PBEsol predicts that sphalerite (zinc monosulfide) (+2.4% biaxial strain in the (001) plane) (remark: doubtful) has a half-trace of the in-plane stress tensor (compression negative) of 1.851 GPa.